Si$_3$BP$_5$ [P-4, No. 81] by r²SCAN+rVV10 => ρ 2.71 g/cc, formation energy with respect to competing phases 80 meV atom⁻¹, cohesion energy 4.44 eV atom⁻¹, DOS at E$_F$ 0.04 per eV per atom
MgB$_4$N$_4$ [P-3m1, No. 164] by HSE06 => computed VBM–CBM gap 3.4 eV
Mn$_2$ZnAl [P4/mmm, No. 123] by r2SCAN => E$_{form}$ -0.2 eV atom⁻¹
Sb$_4$Si$_2$Te$_3$ [P-3m1, No. 164] by r²SCAN+D4 => ρ 5.54 g/cc, DOS at E$_F$ 0.004 per eV per atom
Fe$_5$PdGa$_6$(100) surface [Immm, No. 71] by r2SCAN => surface energy 1.3 J/m^2
Li3Pt6Al [Cmmm], (001) surface by r2SCAN => surface energy 1.5 J/m^2
YB3C3 [Pm-3n] by r2SCAN => computed VBM–CBM gap 0.4 eV
TlGeSe$_3$ [Cc, No. 9] by r2SCAN => ρ 5.39 g/cc, formation energy with respect to competing phases 45 meV atom⁻¹, cohesion energy 3.05 eV atom⁻¹
MnAuGa [P6$_3$/mmc, No. 194] by r2SCAN => magnetic moment per atom 0.0 Bohr magnetons per atom
CrNiSi [Pnma, No. 62] by PBEsol => ρ 6.63 g/cc, formation energy with respect to competing phases 108 meV atom⁻¹, DOS at E$_F$ 0.58 per eV per atom
GaSe [Pbca, No. 61] by vdW-DF-cx => magnetic moment per atom 0.0 Bohr magnetons per atom
KZnGaP2 [I-4m2] by r2SCAN => magnetic moment per atom 0.0 Bohr magnetons per atom
RuAl$_2$Si [Cmcm, No. 63] by r2SCAN => ρ 5.24 g/cc, formation energy with respect to competing phases 206 meV atom⁻¹, cohesion energy 4.91 eV atom⁻¹, DOS at E$_F$ 0.26 per eV per atom
Ni$_5$CuSbSe$_2$ [I4mm, No. 107] by r2SCAN => magnetic moment per atom 0.0 Bohr magnetons per atom
β-NaFeO2-type MgSiN$_2$(120) surface by r2SCAN => surface energy 2.3 J/m^2
Bi$_2$CoTe$_5$ [P1, No. 1] by r²SCAN+rVV10 (remark: the magnetic order is undecided) => largest local moment 1.00 μB, magnetisation μ$_{0M}$ 0.01 T, unsigned degree of spin polarisation at E$_F$ 51 %, energetic preference for ferromagnetism over the lowest-lying alternative ordering 0.0 meV per magnetic atom